Relaxed structures from a DFT study of Hf on Si's site next to interstitial F in SiO2 (P3221)

They can include metastable forms and reference structures, such as a clean host or a free molecule. Learned potentials proposed many of the starting structures, and made any amorphous part.

A periodic cell (FHfO96Si47, charge -1), relaxed in HSE06:
145
Lattice="-12.2981 4.2602 0 -2.4596 -12.7805 0 7.3788 4.2602 10.8321" pbc="T T T"
Si -11.036 -1.96 0.09
Si -6.055 -2.019 0.096
Si -1.198 -1.988 0.067
O -2.148 -6.167 0.537
O -4.638 -10.292 0.593
O -12.009 2.598 0.575
O -12.025 -6.026 0.651
O -7.088 -5.998 0.669
O -9.565 -1.718 0.694
O -7.073 2.504 0.692
O -4.638 -1.78 0.817
O -9.556 1.789 1.033
O -2.197 -11.074 1.094
O -9.546 -6.761 1.123
O -4.632 -6.783 1.121
O -4.623 1.744 1.102
O -7.117 -2.566 1.177
O -12.021 -2.493 1.248
O -2.152 -2.472 1.269
Si -3.65 -10.84 1.746
Si -11.009 1.993 1.708
Si -1.243 -6.652 1.788
Si -10.996 -6.543 1.779
Si -6.061 -6.508 1.804
Si -8.557 -2.259 1.828
Si -6.046 1.984 1.817
Si -3.581 -2.223 1.961
O -1.73 -8.104 2.311
O -11.578 0.633 2.268
O -11.494 -7.937 2.397
O -1.734 0.575 2.397
O -6.582 -7.882 2.458
O -9.114 -3.628 2.46
O -6.542 0.61 2.496
O -4.031 -3.63 2.6
O 1.423 -1.18 2.906
O -3.593 -9.775 2.951
O -1.396 -5.639 3.004
O -10.914 -5.459 2.963
O -5.935 -5.395 2.961
O -8.418 -1.145 2.974
O -5.938 3.1 2.976
O -3.556 -1.086 3.11
Si -2.638 -8.626 3.54
Si -7.516 -8.502 3.616
Si -10.01 -4.303 3.617
Si -7.494 -0.02 3.642
Si -9.965 4.219 3.557
Si -4.989 -4.315 3.694
Si -2.635 0.121 3.663
Hf -0.34 -4.235 3.85
O -1.23 -2.476 4.063
O -3.591 -7.486 4.157
O -8.493 -7.378 4.22
O 1.392 1.094 4.205
O -3.598 1.317 4.175
O -10.983 -3.261 4.331
O -8.405 1.133 4.287
O -5.926 -3.187 4.357
O -1.697 -9.206 4.713
O -9.021 -4.901 4.742
O 1.305 -4.95 4.664
O -9.017 3.636 4.723
O -4.09 -5.017 4.834
O -6.603 -0.686 4.808
O -4.153 3.742 4.839
O -1.728 -0.2 4.966
Si -3.637 -6.46 5.402
Si -8.545 -6.281 5.4
Si 1.471 -6.324 5.419
Si -1.179 -1.665 5.43
Si 1.287 2.204 5.368
Si -8.523 2.273 5.416
Si -3.629 2.337 5.428
Si -6.006 -2.025 5.468
F -0.931 -4.355 5.749
O -9.341 -2.077 6.034
O 0.329 -1.609 6.03
O 2.726 2.464 6.039
O -2.222 -6.441 6.12
O -7.108 -6.047 6.073
O -4.557 -1.666 6.058
O -7.084 2.536 6.089
O -2.185 2.564 6.098
O -4.708 -6.954 6.5
O 0.268 1.706 6.514
O -7.106 6.006 6.543
O 0.409 -6.663 6.593
O 2.746 -2.435 6.569
O -4.629 1.797 6.577
O -6.9 -2.562 6.7
O -2.095 -2.172 6.663
Si -6.084 -6.55 7.213
Si -1.062 -6.527 7.223
Si 1.284 -2.177 7.199
Si -6.08 2.024 7.239
Si -1.142 2.044 7.215
Si 3.747 2.006 7.195
Si -8.394 -2.396 7.272
Si -3.573 -2.116 7.253
O -4.043 -3.537 7.846
O 0.796 -3.554 7.863
O -6.598 0.633 7.862
O 3.257 0.638 7.878
O -1.699 0.723 7.941
O -1.369 -7.908 8.028
O -8.885 -3.747 7.99
O -4.197 4.931 7.96
O -5.869 -5.371 8.287
O 3.861 -5.45 8.342
O -1.106 -5.345 8.33
O -0.93 3.19 8.326
O 3.834 3.152 8.323
O 1.358 -1.076 8.382
O -3.611 -1.031 8.449
O -6.02 3.126 8.414
Si 2.308 -8.534 9.037
Si -4.973 -4.225 8.968
Si -0.159 -4.218 8.973
Si -7.536 -0.032 8.995
Si 2.334 0.014 9.04
Si -2.63 0.076 9.084
Si -5.127 4.278 9.099
Si 0.007 4.28 9.052
O 1.379 -7.343 9.587
O 3.768 -3.19 9.618
O -5.954 -3.137 9.643
O -0.957 5.44 9.618
O -1.073 -3.076 9.652
O 1.456 1.164 9.736
O -6.09 5.393 9.748
O -3.568 1.191 9.755
O 0.759 -4.868 10.141
O -4.029 -4.847 10.115
O 3.273 -0.665 10.158
O -6.603 -0.649 10.156
O -1.674 -0.584 10.206
O 0.798 3.622 10.298
O 5.558 3.617 10.281
O -4.192 3.661 10.254
Si 1.285 -6.25 10.771
Si 3.751 -2.069 10.776
Si -6.081 -2.027 10.805
Si -1.151 -1.976 10.822
Si -1.106 6.543 10.783

A periodic cell (FHfO96Si47, net moment 1 μB), relaxed in HSE06:
145
Lattice="-12.2981 4.2602 0 -2.4596 -12.7805 0 7.3788 4.2602 10.8321" pbc="T T T"
Si -6.112 -10.538 0.02
Si -13.471 -6.246 0.003
Si -8.479 2.24 0.04
Si -8.631 -6.27 0.066
O -9.594 -1.85 0.438
O -4.284 -1.68 0.418
O -2.213 -6.03 0.624
O -11.891 2.531 0.591
O -4.677 -10.239 0.684
O -7.165 -6.065 0.687
O -12.046 -5.983 0.702
O -7.051 2.549 0.708
O -6.824 -1.433 0.821
O -2.209 -10.976 1.142
O -4.672 -6.763 1.121
O -12.05 -2.501 1.076
O -9.627 -6.76 1.236
O -1.994 -2.488 1.212
O -9.488 1.747 1.196
O -4.644 1.702 1.179
F -6.701 -3.45 1.377
Si -3.491 -2.211 1.735
Si -3.642 -10.722 1.822
Si -6.099 -6.507 1.81
Si -1.182 -6.522 1.762
Hf -8.386 -2.465 1.795
Si -10.964 1.978 1.793
Si -11.099 -6.583 1.863
Si -6.068 2.022 1.871
O -4.127 -3.555 2.346
O -11.622 -8.021 2.37
O -1.67 -7.899 2.435
O -11.521 0.581 2.358
O -6.555 -7.884 2.499
O -9.264 -4.022 2.512
O -1.654 0.67 2.481
O -6.65 0.7 2.566
O -1.098 -5.401 2.918
O -3.527 -1.086 2.891
O -3.563 -9.603 2.981
O -5.976 -5.38 2.954
O 1.334 -1.226 3.017
O -5.945 3.144 3.014
O -11.141 -5.629 3.17
O -8.433 -1.149 3.199
Si -0.134 -4.279 3.545
Si -5.079 -4.164 3.504
Si -2.593 -8.486 3.621
Si -2.598 0.02 3.61
Si -10.044 4.216 3.61
Si -7.478 -8.5 3.66
Si -10.188 -4.454 3.732
Si -7.54 0.056 3.751
O -6.023 -3.006 4.136
O -1.037 -3.129 4.213
O 1.346 1.128 4.236
O -8.428 -7.368 4.292
O -3.481 -7.305 4.263
O -11.055 -3.213 4.288
O -3.515 1.152 4.293
O -8.526 1.161 4.371
O 0.828 -4.911 4.674
O -4.156 -4.762 4.68
O -1.664 -9.149 4.763
O -1.692 -0.657 4.758
O -9.094 3.671 4.793
O -4.076 3.663 4.813
O -9.236 -4.948 4.937
O -6.535 -0.522 4.883
Si -3.609 -6.117 5.348
Si 1.274 -6.285 5.379
Si -6.067 -1.976 5.393
Si -1.148 -2.034 5.387
Si 1.316 2.247 5.4
Si -8.555 -6.293 5.482
Si -8.577 2.315 5.486
Si -3.591 2.269 5.456
O -2.156 -5.732 5.939
O -9.565 -1.832 6.024
O -4.604 -1.832 6.04
O -7.102 -5.958 6.081
O 0.287 -1.768 6.063
O -2.155 2.494 6.146
O 2.771 2.474 6.07
O -7.097 2.552 6.062
O -4.605 -6.615 6.521
O -2.148 -2.565 6.535
O -7.089 -2.534 6.511
O 0.244 -6.649 6.565
O 0.315 1.739 6.562
O -4.637 1.78 6.577
O -7.054 5.908 6.641
O 2.74 -2.404 6.683
Si -1.233 -6.34 7.107
Si -6.057 -6.462 7.199
Si -8.535 -2.282 7.176
Si -3.591 -2.313 7.195
Si -6.09 2.043 7.21
Si 3.782 1.969 7.227
Si 1.254 -2.208 7.274
Si -1.11 1.988 7.265
O -1.95 -7.705 7.55
O -4.094 4.913 7.817
O -4.114 -3.672 7.876
O -9.028 -3.646 7.872
O 0.742 -3.576 7.948
O -1.627 0.622 7.94
O 3.243 0.589 7.85
O -6.61 0.672 7.865
O 3.844 -5.391 8.304
O -3.497 -1.182 8.335
O -6.031 3.195 8.332
O -6.004 -5.391 8.401
O -1.151 -5.344 8.37
O 1.267 -1.054 8.406
O -0.949 3.101 8.427
O 3.881 3.1 8.384
Si -0.048 4.357 8.865
Si 2.347 -8.523 9.037
Si -5.041 -4.277 9.048
Si -7.545 0.005 8.991
Si -2.638 -0.016 9.025
Si 2.291 0.024 9.015
Si -5.065 4.312 8.962
Si -0.215 -4.235 9.069
O -3.676 1.093 9.559
O 1.456 1.27 9.618
O -5.966 5.465 9.631
O 1.412 -7.383 9.686
O -5.954 -3.132 9.71
O -1.173 -3.121 9.729
O 3.796 -3.143 9.654
O 1.303 3.902 9.658
O -0.944 5.328 9.773
O -6.608 -0.631 10.139
O -4.174 3.64 10.113
O -4.098 -4.939 10.172
O 0.695 -4.916 10.211
O 3.198 -0.633 10.167
O 5.747 3.665 10.205
O -1.767 -0.615 10.257
Si 1.691 2.588 10.494
Si -3.693 2.23 10.712
Si 3.719 -2.016 10.804
Si 6.313 2.291 10.821

A periodic cell (FHfO96Si47, charge +1), relaxed in HSE06:
145
Lattice="-12.2981 4.2602 0 -2.4596 -12.7805 0 7.3788 4.2602 10.8321" pbc="T T T"
Si -13.464 -6.272 0.002
Si -6.103 -2.056 0.007
Si -8.549 2.23 0.01
Si -11.009 -1.982 0.067
O -11.975 2.8 0.53
O -4.625 -10.304 0.596
O -2.153 -6.176 0.573
O -7.093 -6.009 0.619
O -12.017 -6.029 0.656
O -4.637 -1.854 0.696
O -9.579 -1.71 0.748
O -7.126 2.48 0.709
O -4.632 -6.852 1.059
O -9.55 -6.765 1.148
O -9.617 1.721 1.11
O -4.626 1.77 1.068
O -2.186 -11.028 1.152
O -12.011 -2.606 1.174
O -7.108 -2.54 1.155
O -2.067 -2.397 1.272
Si -1.21 -6.8 1.746
Si -6.042 -6.484 1.737
Si -11.064 2.091 1.69
Si -3.65 -10.811 1.775
Si -11.002 -6.532 1.803
Si -6.038 2.012 1.8
Si -8.533 -2.245 1.85
Si -3.608 -2.12 1.854
O 0.377 -3.466 2.107
O -1.734 -8.205 2.313
O -11.532 -7.909 2.444
O -1.707 0.58 2.417
O -6.569 -7.773 2.522
O -9.042 -3.627 2.491
O -6.472 0.611 2.466
O -3.715 -3.599 2.596
O -5.81 -5.248 2.761
Hf -1.365 -3.856 2.813
O 1.375 -1.176 2.946
O -5.912 3.144 2.94
O -3.65 -9.758 2.999
O -1.321 -5.759 2.971
O -10.913 -5.414 2.963
O -8.358 -1.13 2.995
O -3.577 -1.039 3.018
Si -2.648 -8.644 3.581
Si -7.518 -8.461 3.626
Si -9.993 -4.273 3.616
Si -4.902 -4.253 3.604
Si -7.422 0.017 3.624
Si -10.001 4.235 3.598
Si -2.624 0.118 3.662
O -3.515 -7.437 4.203
O -10.952 -3.131 4.239
O -5.788 -3.048 4.163
O 1.326 1.082 4.244
O -8.313 1.197 4.242
O -3.564 1.28 4.233
O -8.52 -7.368 4.252
F 1.716 -4.246 4.335
O -1.393 -2.96 4.461
O -1.71 -9.21 4.758
O -4.063 -4.959 4.762
O -9.072 -4.873 4.798
O -6.517 -0.618 4.799
O -9.06 3.64 4.761
O -4.13 3.749 4.816
O -1.721 -0.443 4.872
O 0.658 -4.906 4.994
Si -3.593 -6.37 5.408
Si -8.557 -6.264 5.427
Si -5.989 -2.007 5.397
Si 1.271 2.194 5.408
Si -8.509 2.28 5.416
Si -3.614 2.36 5.439
Si 1.311 -6.373 5.473
Si -1.212 -1.811 5.57
O -7.085 -6.056 6.048
O -9.516 -1.872 6.049
O 2.738 2.436 6.024
O -2.165 -6.111 6.086
O -4.572 -1.757 6.106
O 0.312 -1.67 6.05
O -7.096 2.571 6.127
O -2.154 2.552 6.086
O -4.643 -6.837 6.534
O -7.037 -2.621 6.459
O 2.749 -2.523 6.525
O 0.287 -6.849 6.603
O 0.279 1.718 6.587
O -4.616 1.85 6.59
O -7.084 6.037 6.605
O -2.108 -2.251 6.828
Si -6.074 -6.534 7.211
Si -8.458 -2.35 7.169
Si 1.308 -2.248 7.185
Si -1.171 1.985 7.236
Si 3.74 2.001 7.204
Si -1.159 -6.566 7.258
Si -3.627 -2.176 7.344
Si -6.067 2.055 7.252
O 0.742 -3.616 7.814
O -1.66 -7.943 7.909
O -8.99 -3.704 7.864
O -4.088 -3.6 7.921
O -6.532 0.639 7.859
O -1.733 0.608 7.851
O 3.267 0.629 7.891
O -4.141 4.91 7.942
O 3.952 -5.465 8.289
O -5.964 -5.377 8.326
O 3.766 3.169 8.321
O -1.071 -5.414 8.38
O 1.419 -1.166 8.378
O -1.063 3.069 8.428
O -6.013 3.152 8.439
O -3.69 -1.056 8.498
Si 2.247 -8.481 8.961
Si -5.05 -4.26 9.035
Si -0.161 -4.233 8.996
Si -7.482 -0.036 8.968
Si 2.344 -0.032 9.028
Si -2.645 0.038 9.057
Si -0.137 4.219 9.059
Si -5.074 4.28 9.092
O 1.354 -7.285 9.548
O 3.809 -3.184 9.561
O -6.008 -3.138 9.679
O -1.108 -3.112 9.655
O 1.401 1.089 9.697
O -3.504 1.233 9.689
O -1.064 5.364 9.695
O -6.005 5.436 9.759
O -4.135 -4.912 10.188
O 0.799 -4.815 10.16
O 3.292 -0.664 10.178
O -6.595 -0.632 10.175
O -1.696 -0.609 10.189
O 0.813 3.603 10.215
O 5.513 3.667 10.217
O -4.19 3.66 10.287
Si 3.762 -2.099 10.743
Si 1.299 -6.218 10.762
Si -1.176 -1.997 10.817
Si 6.262 2.394 10.796

A periodic cell (FHfO96Si47, charge +1), relaxed in HSE06:
145
Lattice="-12.2981 4.2602 0 -2.4596 -12.7805 0 7.3788 4.2602 10.8321" pbc="T T T"
Si -6.101 -10.537 0.014
Si -8.638 -6.276 0.06
Si -8.515 2.276 0.053
O -9.609 -1.718 0.43
O -4.236 -1.57 0.469
O -2.206 -6.065 0.627
O -11.891 2.53 0.592
O -4.661 -10.258 0.672
O -12.042 -5.999 0.668
O -7.176 -6.042 0.704
O -7.059 2.533 0.687
F -6.814 -3.679 0.921
O -6.58 -2.269 1.016
O -2.197 -10.998 1.124
O -4.681 -6.769 1.111
O -12.021 -2.46 1.085
O -9.629 -6.768 1.23
O -1.982 -2.488 1.217
O -4.635 1.703 1.169
O -9.492 1.775 1.233
Si -3.625 -10.738 1.812
Si -11.109 -6.59 1.842
Si -6.101 -6.519 1.814
Si -1.168 -6.522 1.772
Hf -8.525 -2.376 1.819
Si -3.453 -2.189 1.777
Si -10.977 1.996 1.814
Si -6.067 2.002 1.842
O -4.171 -3.528 2.314
O -11.634 -8.012 2.378
O -1.621 -7.909 2.449
O -11.52 0.593 2.384
O -6.578 -7.88 2.508
O -9.28 -3.975 2.478
O -6.633 0.626 2.483
O -1.65 0.664 2.484
O -1.108 -5.39 2.917
O -5.979 -5.338 2.912
O -3.529 -9.615 2.965
O 1.308 -1.203 3.033
O -3.493 -1.104 2.957
O -5.951 3.101 3.012
O -11.142 -5.607 3.132
O -8.473 -1.087 3.196
Si -5.044 -4.178 3.523
Si -2.572 -8.496 3.614
Si -0.149 -4.27 3.559
Si -2.567 0.032 3.643
Si -10.061 4.235 3.621
Si -7.498 -8.525 3.662
Si -10.198 -4.446 3.715
Si -7.513 0.09 3.735
O -6.01 -3.022 4.13
O -3.488 -7.319 4.227
O -1.063 -3.123 4.221
O 1.338 1.153 4.248
O -8.45 -7.395 4.301
O -11.043 -3.196 4.272
O -8.463 1.231 4.317
O -3.502 1.151 4.317
O 0.797 -4.914 4.697
O -4.107 -4.793 4.673
O -1.662 -9.129 4.79
O -1.648 -0.63 4.786
O -9.106 3.699 4.806
O -4.083 3.655 4.81
O -9.194 -4.937 4.868
O -6.532 -0.537 4.852
Si 1.269 -6.285 5.39
Si -3.597 -6.17 5.352
Si -6.066 -1.985 5.391
Si -1.137 -2.026 5.399
Si 1.319 2.263 5.42
Si -8.525 -6.272 5.453
Si -8.554 2.347 5.472
Si -3.588 2.275 5.473
O -7.061 -5.935 6.022
O -2.154 -5.876 6.001
O -9.56 -1.823 6.009
O -4.607 -1.837 6.04
O 0.311 -1.792 6.056
O 2.786 2.478 6.076
O -7.077 2.58 6.053
O -2.151 2.51 6.16
O -4.607 -6.663 6.511
O -7.099 -2.545 6.494
O -2.142 -2.545 6.548
O 0.272 -6.694 6.586
O 2.769 -2.437 6.648
O -4.63 1.791 6.601
O 0.328 1.767 6.595
O -7.007 6.006 6.657
Si -6.06 -6.462 7.174
Si -1.194 -6.413 7.176
Si -8.543 -2.293 7.168
Si -3.59 -2.304 7.202
Si -6.094 2.049 7.213
Si 3.81 1.982 7.222
Si 1.29 -2.233 7.251
Si -1.11 1.997 7.277
O -1.781 -7.796 7.756
O -9.064 -3.66 7.847
O 3.356 0.543 7.79
O -6.626 0.672 7.846
O -4.151 4.928 7.778
O -4.1 -3.668 7.879
O -1.614 0.621 7.944
O 0.777 -3.584 7.951
O 3.847 -5.414 8.305
O -3.511 -1.164 8.338
O -6.061 3.193 8.346
O -5.99 -5.396 8.379
O -1.126 -5.343 8.375
O 1.33 -1.058 8.37
O 3.836 3.082 8.427
O -0.976 3.095 8.462
Si 2.398 -0.015 8.944
Si -5.106 4.337 8.938
Si 2.331 -8.523 9.036
Si -5.05 -4.267 9.036
Si -7.548 -0.004 8.98
Si -2.635 -0.01 9.023
Si -0.113 4.339 8.986
Si -0.19 -4.234 9.068
O 1.611 1.299 9.508
O 3.785 -3.155 9.642
O -3.641 1.125 9.572
O -5.997 5.488 9.621
O 1.383 -7.388 9.676
O -5.982 -3.117 9.664
O -1.149 -3.113 9.72
O -1.05 5.379 9.755
O -6.608 -0.622 10.135
O -4.198 3.681 10.089
O 1.025 3.827 10.063
O -4.129 -4.895 10.202
O 0.716 -4.904 10.22
O 3.234 -0.64 10.161
O 5.742 3.681 10.206
O -1.767 -0.61 10.261
Si 1.803 2.522 10.486
Si -3.716 2.283 10.689
Si -6.098 -1.99 10.81
Si 3.729 -2.04 10.801
Si 6.315 2.306 10.818

A periodic cell (FHfO96Si47, net moment 1 μB), relaxed in HSE06:
145
Lattice="-12.2981 4.2602 0 -2.4596 -12.7805 0 7.3788 4.2602 10.8321" pbc="T T T"
Si -8.552 -6.29 0.015
Si -10.979 -1.974 0.036
Si -6.047 -2.04 0.047
O -2.131 -6.236 0.474
O -11.96 2.845 0.485
O -4.578 -10.288 0.574
O -12.007 -5.991 0.65
O -7.015 2.513 0.608
O -7.098 -6.041 0.66
O -4.607 -1.762 0.713
O -9.524 -1.728 0.68
O -2.155 -11.032 1.15
O -4.618 -6.778 1.121
O -4.563 1.806 1.123
O -9.51 1.965 1.147
O -9.565 -6.766 1.179
O -7.074 -2.606 1.154
O -11.981 -2.483 1.202
O -2.08 -2.382 1.212
Si -11.025 2.179 1.627
Si -1.214 -6.693 1.714
Si -3.622 -10.799 1.77
Si -11.02 -6.504 1.816
Si -6.05 -6.499 1.798
Si -8.502 -2.253 1.812
Si -6.011 2.041 1.781
Si -3.55 -2.204 1.854
O -11.716 0.781 1.941
O -1.677 -8.107 2.335
O -1.709 0.614 2.417
O -6.488 0.656 2.437
O -11.584 -7.868 2.455
O -6.549 -7.859 2.491
O -9.091 -3.585 2.495
O -3.995 -3.622 2.476
O -1.35 -5.617 2.893
O -5.917 -5.353 2.923
O -8.321 -1.114 2.924
O -5.964 3.168 2.935
O -3.596 -9.712 2.964
O -10.932 -5.385 2.974
O -3.535 -1.102 3.036
O 1.317 -1.147 2.951
Hf -0.198 -4.228 3.54
Si -2.612 -8.591 3.565
Si -7.523 -8.469 3.618
Si -4.954 -4.258 3.604
Si -10.019 -4.239 3.629
Si -7.428 0.037 3.59
Si -2.637 0.096 3.633
Si -10.045 4.252 3.605
F -10.552 -0.281 4.023
O -3.5 -7.408 4.197
O -8.482 -7.324 4.224
O -8.33 1.198 4.232
O -3.589 1.264 4.203
O -10.995 -3.125 4.294
O -5.881 -3.112 4.25
O -1.285 -2.85 4.31
O 1.292 1.092 4.28
O -9.089 3.64 4.747
O -1.693 -9.18 4.751
O -4.041 -4.919 4.761
O -9.079 -4.841 4.794
O -6.536 -0.61 4.764
O -4.173 3.718 4.825
O -1.723 -0.373 4.885
Si -3.567 -6.324 5.39
Si -8.54 -6.231 5.41
O 0.375 -5.089 5.382
Si -6.02 -1.991 5.396
Si 1.254 2.224 5.425
Si -8.537 2.278 5.402
Si -3.654 2.318 5.427
Si -1.213 -1.776 5.494
Si 1.254 -6.469 5.612
O -7.079 -6.011 6.045
O 0.297 -1.651 6.048
O 2.727 2.444 6.033
O -2.114 -6.155 6.08
O -9.571 -1.871 6.117
O -4.599 -1.687 6.081
O -2.208 2.526 6.105
O -7.132 2.578 6.125
O -4.619 -6.795 6.521
O -7.055 -2.539 6.51
O 2.711 -2.525 6.505
O -4.668 1.792 6.565
O 0.251 1.783 6.609
O -7.084 6.048 6.566
O 0.298 -7.103 6.742
O -2.13 -2.288 6.716
Si -6.057 -6.513 7.191
Si -8.482 -2.335 7.212
Si 1.287 -2.217 7.193
Si 3.751 2.003 7.195
Si -6.102 2.055 7.247
Si -1.161 -6.646 7.294
Si -3.631 -2.172 7.27
Si -1.21 1.991 7.255
O -4.125 -3.598 7.813
O 0.723 -3.573 7.845
O -8.998 -3.712 7.859
O -1.729 0.596 7.871
O 3.287 0.618 7.863
O -6.61 0.664 7.88
O -4.13 4.914 7.876
O -1.757 -7.971 7.955
O 3.896 -5.467 8.348
O -5.949 -5.381 8.334
O 3.78 3.151 8.327
O -1.032 -5.446 8.363
O 1.407 -1.119 8.365
O -6.001 3.171 8.406
O -3.648 -1.103 8.476
O -1.145 3.058 8.467
Si 2.263 -8.504 8.978
Si -0.155 -4.253 9.008
Si -5.026 -4.238 8.985
Si -7.538 -0.023 9.002
Si 2.359 -0.004 9.02
Si -2.636 0 9.068
Si -0.211 4.192 9.121
Si -5.049 4.297 9.052
O 1.361 -7.315 9.579
O 3.721 -3.206 9.597
O -1.119 -3.165 9.7
O -5.961 -3.118 9.664
O 1.453 1.14 9.691
O -3.528 1.155 9.728
O -1.117 5.361 9.744
O -5.949 5.451 9.728
O -4.018 -4.848 10.083
O 0.826 -4.836 10.149
O 3.293 -0.664 10.154
O -6.609 -0.625 10.176
O -1.677 -0.65 10.19
O -4.107 3.644 10.181
O 5.578 3.671 10.185
O 0.748 3.59 10.267
Si 1.337 -6.227 10.773
Si 3.744 -2.085 10.755
Si -6.073 -1.999 10.823
Si 6.25 2.369 10.827
Si -1.099 6.574 10.806

A periodic cell (FHfO96Si47, charge -1), relaxed in HSE06:
145
Lattice="-12.2981 4.2602 0 -2.4596 -12.7805 0 7.3788 4.2602 10.8321" pbc="T T T"
Si -6.111 -10.543 0.023
Si -13.458 -6.254 0.02
Si -8.451 2.182 0.029
Si -8.613 -6.278 0.056
O -9.6 -1.929 0.448
O -4.366 -1.646 0.43
O -2.214 -6.002 0.638
O -11.915 2.522 0.617
O -4.67 -10.244 0.68
O -7.146 -6.113 0.678
O -12.04 -5.971 0.721
O -6.965 -1.234 0.711
O -7.052 2.515 0.74
O -4.658 -6.772 1.119
O -12.074 -2.538 1.072
O -2.205 -10.975 1.156
O -9.616 -6.765 1.219
O -2.05 -2.494 1.181
O -9.498 1.7 1.157
O -4.632 1.709 1.194
F -6.67 -3.614 1.517
Hf -8.214 -2.411 1.726
Si -3.553 -2.206 1.705
Si -3.645 -10.727 1.825
Si -6.087 -6.532 1.814
Si -1.188 -6.523 1.767
Si -10.954 1.959 1.784
Si -11.072 -6.563 1.87
Si -6.057 2.006 1.898
O -4.142 -3.564 2.336
O -11.597 -8.004 2.376
O -1.703 -7.897 2.431
O -11.519 0.572 2.361
O -6.532 -7.929 2.474
O -9.201 -3.974 2.489
O -1.656 0.663 2.481
O -6.594 0.712 2.657
O -1.083 -5.414 2.933
O -3.536 -1.098 2.887
O -3.582 -9.605 2.984
O -5.941 -5.476 3.018
O 1.378 -1.238 3.003
O -5.953 3.16 3.014
O -11.089 -5.603 3.164
O -8.387 -1.174 3.228
Si -5.11 -4.174 3.478
Si -7.466 -8.498 3.648
Si -2.612 -8.486 3.624
Si -0.122 -4.286 3.554
Si -2.609 0.004 3.601
Si -10.017 4.212 3.603
Si -10.117 -4.409 3.688
Si -7.522 0.034 3.785
O -6.035 -3.021 4.148
O -1.019 -3.127 4.217
O 1.361 1.116 4.229
O -8.395 -7.343 4.266
O -3.486 -7.302 4.277
O -11.026 -3.203 4.273
O -3.524 1.143 4.279
O -8.526 1.135 4.403
O -1.678 -9.165 4.75
O 0.842 -4.903 4.686
O -4.154 -4.736 4.662
O -1.701 -0.666 4.755
O -9.072 3.663 4.788
O -4.079 3.658 4.811
O -9.218 -4.932 4.934
O -6.521 -0.527 4.936
Si -3.615 -6.087 5.335
Si 1.286 -6.29 5.37
Si -6.062 -1.996 5.405
Si -1.143 -2.035 5.39
Si 1.309 2.236 5.393
Si -3.591 2.261 5.442
Si -8.57 -6.291 5.473
Si -8.571 2.307 5.495
O -2.158 -5.69 5.914
O -4.593 -1.865 6.044
O -9.566 -1.833 6.044
O -7.137 -5.974 6.127
O 0.288 -1.753 6.072
O -7.091 2.543 6.073
O -2.15 2.481 6.115
O 2.752 2.483 6.072
O 0.232 -6.659 6.535
O -4.618 -6.58 6.508
O -2.135 -2.575 6.541
O -7.078 -2.545 6.533
O 0.303 1.71 6.539
O -4.627 1.774 6.572
O -7.098 5.863 6.584
O 2.74 -2.376 6.7
Si -1.245 -6.334 7.074
Si -6.058 -6.464 7.213
Si -8.524 -2.274 7.186
Si -3.581 -2.334 7.202
Si -6.075 2.042 7.214
Si 3.766 1.968 7.222
Si 1.254 -2.184 7.291
Si -1.115 1.981 7.25
O -2.015 -7.676 7.479
O -4.054 4.902 7.844
O -4.096 -3.691 7.891
O -8.998 -3.627 7.903
O 0.751 -3.566 7.949
O -1.65 0.62 7.922
O 3.188 0.627 7.886
O -6.582 0.674 7.883
O -1.135 -5.35 8.347
O 3.852 -5.367 8.299
O -3.495 -1.201 8.336
O -6.01 3.201 8.326
O -6.001 -5.394 8.418
O 1.25 -1.041 8.429
O -0.958 3.106 8.387
O 3.944 3.102 8.351
Si 0.009 4.325 8.817
Si 2.36 -8.522 9.043
Si -7.528 0.01 9
Si -2.639 -0.026 9.023
Si -5.037 4.298 8.981
Si -5.017 -4.301 9.066
Si -0.209 -4.242 9.059
Si 2.243 0.063 9.066
O 1.421 3.824 9.416
O -3.698 1.061 9.559
O -5.941 5.459 9.633
O 1.421 -7.386 9.691
O -5.919 -3.154 9.745
O -1.174 -3.137 9.721
O 3.823 -3.133 9.664
O 1.389 1.25 9.717
O -0.864 5.297 9.756
O -6.602 -0.652 10.14
O -4.172 3.605 10.134
O -4.071 -4.987 10.169
O 0.699 -4.926 10.202
O -1.745 -0.634 10.23
O 3.196 -0.627 10.166
O 5.756 3.665 10.214
Si 1.561 2.651 10.538
Si -3.684 2.186 10.732
Si 3.724 -1.999 10.808
Si 6.297 2.281 10.827
